Calculated properties

r2SCAN+rVV10 run on Cl-covered Si(001)-2×1, reaction BH3(g) + Cl* → BH2* + HCl(g) (exchange with a surface group; the two bonds swap partners) at a surface Ge atom next to Si, 2.36 nm² cell (remark: not checked against measurements) finished: ΔE‡ relative to the adsorbed reactants = 1.75 eV, transition state energy E_TS referenced to the non-interacting reactants = 1.43 eV, activation barrier for the reverse reaction, starting from the adsorbed products = 1.49 eV, overall barrier height including desorption, max(E_j − E_i) over all states i and later states j = 1.75 eV
ωB97M-V//r2SCAN+rVV10 run on a-SiO2 with an OH site density of 4.1 sites/nm², reaction O-H* + SnCl4 → O-SnCl3* + HCl, lateral cell area: 1.45 nm² (remark: r2SCAN+rVV10 missed its lab check on barriers; a lower path may exist; one patch of a glass that a learned potential made; the slab has a lower form) finished: energy barrier with respect to the adsorbed state = 0.91 eV, ΔE_TS (vs. separated reactants) = 0.17 eV
rev-vdW-DF2//r2SCAN+rVV10 run on Mo(110) with 0.9×10¹⁴ cm⁻² Br adsorbed on the terrace, etch step *MoBr2 + *Br → MoBr3(g) (the Mo is an adatom, and takes Br from the terrace), lateral cell area of 1.12 nm² (remark: not checked against measurements; a higher saddle may lie on the way; other bonds change too; the saddle may be that of another motion) finished: activation energy E_a = 0.67 eV, reverse activation barrier relative to the adsorbed products = 0.12 eV
r2SCAN+rVV10 run on Si(111), with one H on each top Si atom, etch step (*Si)2Si(OH)2 + HF(g) → (*Si)SiF(OH)2 + *SiH (HF breaking the Si-Si back bond; once the site has reacted with 1 H2O), 1.15 nm² cell (remark: this method missed its lab check on barriers) finished: reaction barrier with respect to the adsorbed reactant = 1.53 eV, apparent activation barrier relative to the separated reactants = 1.00 eV, E_b,rev = 2.21 eV
rev-vdW-DF2//r2SCAN+rVV10 run on bare copper(111), reaction SiMe2(nOct)(NMe2) → C12H28NSi* + H* (by C-H scission; SiMe2(nOct)(NMe2) = (dimethylamino)dimethyl(octyl)silane), lateral cell area: 1.48 nm² (remark: r2SCAN+rVV10 missed its lab check on barriers; crowded by its periodic images) finished: energy barrier with respect to the adsorbed state = 1.28 eV, ΔE_TS (vs. separated reactants) = -0.09 eV
r2SCAN on r2SCAN+rVV10 geometries run on F-doped silicon oxide (SiOF) with 7 at.% F (amorphous Si36F8O68 model), reaction Si-O + HCl → Si-Cl + H-O of one molecule with one Si-O bond, for the bond with the lowest-energy transition state found (remark: barely checked against measurements; the glass is a bond-switching model; probably about 0.2 eV too low, to judge by coupled cluster on molecules) finished: ΔE‡ relative to the molecule's lowest minimum beside the bond = 1.33 eV
r2SCAN+rVV10 run on clean TiN (100) facet, reaction SiMe3(NEt2) → C7H18NSi* + H* (by C-H scission, on the surface's metal atoms; SiMe3(NEt2) = (diethylamino)trimethylsilane), lateral cell area: 1.16 nm² (remark: this method missed its lab check on barriers) finished: energy barrier with respect to the adsorbed state = 1.81 eV, ΔE_TS (vs. separated reactants) = 0.80 eV
r2SCAN+rVV10 run on otherwise H-covered 4H-SiC(000-1), reaction SiH3* + H* → SiH2* + H2(g) (elimination from an adsorbed fragment; the group's H leaves with the other site's H) at two neighbouring top atoms (C-SiH3 and C-H), 0.98 nm² cell (remark: not checked against measurements) finished: energy barrier = 3.74 eV, activation barrier for the reverse reaction, starting from the adsorbed products = 1.79 eV
rev-vdW-DF2//r2SCAN+rVV10 run on β-Si3N4(0001) with 6.0 NH2 and 6.0 NH per nm², reaction N-H* + SiCl4 → N-SiCl3* + HCl (first ligand exchange), 1.50 nm² cell (remark: r2SCAN+rVV10 missed its lab check on barriers; a lower path may exist) finished: activation energy with respect to the adsorbed reactant = 0.21 eV, relative energy of the transition state (zero = separated reactants) = -0.15 eV, reverse barrier relative to an intermediate state = 0.08 eV, energetic span δE, max(E_j − E_i) with state j after state i, desorption included = 0.21 eV
optB88-vdW//r2SCAN+rVV10 run on a-Al2O3 with an OH site density of 7.2 sites/nm², reaction PhCOOH → C7H5O2* + H* (by O-H scission; PhCOOH = benzoic acid), lateral cell area: 1.11 nm² (remark: r2SCAN+rVV10 missed its lab check on barriers; includes a surface proton's move; one patch of a glass that a learned potential made; other bonds change too; the slab has a lower form) finished: energy barrier with respect to the adsorbed state = 0.33 eV
rev-vdW-DF2//r2SCAN+rVV10 run on Ge(001)-(2×1):H surface, apart from the reacting sites, reaction SiH4(g) → SiH3* + H* (dissociative adsorption) at the two atoms of one dimer (bare Ge and bare Ge), 2.56 nm² slab cell (remark: r2SCAN+rVV10 missed its lab check on barriers) finished: activation energy with respect to the adsorbed reactant = 0.67 eV, relative energy of the transition state (zero = separated reactants) = 0.38 eV, energy barrier of the reverse step = 1.68 eV, overall reaction barrier, maximum energy rise from any state to a subsequent state = 0.67 eV
r2SCAN+rVV10 run on a-HfO2 with an areal fluorine density of 6.7×10¹⁴ cm⁻², etch step *HfF5 + *O + HF(g) + HF(g) → *HfF5-F + *O-H + HF(g) (HF splitting its H-F bond over HfF5 and O, with a second HF as the proton's relay), at a site where one Hf atom starts bonded to F at 1.89, F at 2.06, F at 2.09, F at 2.15, F at 2.16, O at 1.96 Å, 1.19 nm² cell (remark: not checked against measurements; one patch of a glass that a learned potential made; one site of one small amorphous model; the barrier may be largely the molecule's release from another site; the surface is metastable, as it has a lower form) finished: reaction barrier with respect to the adsorbed reactant = 0.52 eV, apparent activation barrier relative to the separated reactants = -1.01 eV, barrier for the reverse step, starting from an intermediate = 0.66 eV
RPBE//r2SCAN+rVV10 run on bare Rh(111), reaction HfCl4 → HfCl3* + Cl*, 0.99 nm² cell (remark: r2SCAN+rVV10 missed its lab check on barriers; its electronic state is in doubt; r2SCAN+rVV10's magnetism here may be an artefact) finished: energy barrier with respect to the adsorbed state = 0.23 eV, ΔE_TS (vs. separated reactants) = -0.07 eV
ωB97M-V//r2SCAN+rVV10 run on unpassivated clean In0.5Ga0.5P(110) surface, reaction PH3(g) → PH2* + H* (dissociative adsorption; PH2 goes to the Ga atom and H to the P atom) at two bonded surface atoms (bare Ga and bare P), 1.36 nm² slab cell (remark: r2SCAN+rVV10 missed its lab check on barriers; one random arrangement of the alloy) finished: activation energy with respect to the adsorbed reactant = 1.52 eV, relative energy of the transition state (zero = separated reactants) = 0.77 eV, energy barrier of the reverse step = 1.55 eV
optB88-vdW//r2SCAN+rVV10 run on bare tungsten(110), reaction Et2S → C2H5S* + C2H5* (Et2S = diethyl sulfide), lateral cell area: 1.13 nm² (remark: r2SCAN+rVV10 missed its lab check on barriers) finished: energy barrier with respect to the adsorbed state = 0.86 eV, ΔE_TS (vs. separated reactants) = -1.24 eV
r2SCAN+rVV10 run on amorphous InGaZnO4 surface bearing 6.9 OH groups per nm², reaction O-SiH3* + H2O → O-SiH2(OH)* + H2 (co-reactant's ligand exchange; following O-H* + SiH3(NiPr2) → O-SiH3* + HNiPr2; the grafted Si is bonded to one O of the surface), 1.16 nm² slab cell (remark: this method missed its lab check on barriers; a higher saddle may lie on the way; one patch of a glass that a learned potential made; the barrier may be largely the molecule's release from another site) finished: activation energy with respect to the adsorbed reactant = 1.44 eV, relative energy of the transition state (zero = separated reactants) = 0.31 eV, E_a,rev (from adsorbed products) = 1.70 eV
r2SCAN+rVV10 run on a-Ta2O5 with an OH site density of 4.7 sites/nm², reaction C4H12NSi* + H2 → C4H13NSi + H* at a full inhibitor layer of bis(dimethylamino)dimethylsilane (bound by SiMe2(NMe2)2 + H* → SiC4H12N* + C2H7N; 3.1 per nm²), lateral cell area: 1.27 nm² (remark: this method missed its lab check on layers' densities and losses; from a constrained structure, not a true saddle; one patch of a glass that a learned potential made; the slab has a lower form) finished: energy barrier with respect to the adsorbed state = 2.46 eV, ΔE_TS (vs. separated reactants) = 2.43 eV
r2SCAN+rVV10 run on H-terminated GaN(0001), reaction H2O(g) + H* → OH* + H2(g) (exchange with a surface group; the molecule's H atom bonds to the surface group's H atom, and the rest of the molecule stays on the surface) at a surface Ga atom, three out of four top-layer atoms carry H, 1.05 nm² simulation cell (remark: not checked against measurements; a higher saddle may lie on the way; the saddle covers only part of the step) finished: activation energy with respect to the adsorbed reactant = 0.96 eV, relative energy of the transition state (zero = separated reactants) = -0.45 eV, E_a,rev (from adsorbed products) = 0.23 eV
ωB97M-V//r2SCAN+rVV10 run on otherwise clean (10-10)-oriented AlN surface, reaction H* + H* → H2(g) (recombinative desorption) at two bonded surface atoms (Al-H and N-H), 1.23 nm² slab cell (remark: r2SCAN+rVV10 missed its lab check on barriers) finished: reaction barrier = 2.07 eV, E_a,rev (from adsorbed products) = 0.57 eV
optB88-vdW//r2SCAN+rVV10 run on hydroxylated m-ZrO2(-111), bridging OH coverage 4.5 nm⁻², reaction O-H* + Si(nPr)(OMe)3 → O-Si(nPr)(OMe)2* + MeOH (Si(nPr)(OMe)3 = trimethoxy(propyl)silane), lateral cell area: 1.33 nm² (remark: r2SCAN+rVV10 missed its lab check on barriers; includes a rearrangement of the surface) finished: energy barrier with respect to the adsorbed state = 0.39 eV
rev-vdW-DF2//r2SCAN+rVV10 run on Nb(110) with 0.8×10¹⁴ cm⁻² F adsorbed on the terrace, etch step *NbO + *F → NbOF(g) (the Nb is an adatom, and takes F from the terrace), lateral cell area of 1.23 nm² (remark: not checked against measurements; its electronic state is in doubt) finished: activation energy E_a = 0.74 eV, reverse activation barrier relative to the adsorbed products = 0.59 eV
r2SCAN+rVV10 run on δ-phase ZnCl2(100), ligand transfer Cl* + H(Me2amd) → Me2amd* + HCl (Me2amd = N,N'-dimethylacetamidinate), which hands Me2amd to a top Zn atom (originally bonded to 4 Cl), lateral cell area of 1.82 nm² (remark: this method missed its lab check on barriers; a lower path may exist; no saddle was found; other bonds change too; the product has a lower form) finished: reaction barrier with respect to the adsorbed reactant = 2.77 eV
rev-vdW-DF2//r2SCAN+rVV10 run on H-covered Ru(0001) (1 ML, fcc sites), reaction MoCl5 → MoCl4* + Cl*, lateral cell area: 1.01 nm² (remark: r2SCAN+rVV10 missed its lab check on barriers; crowded by its periodic images; the adsorbed molecule is an ion) finished: energy barrier with respect to the adsorbed state = 0.39 eV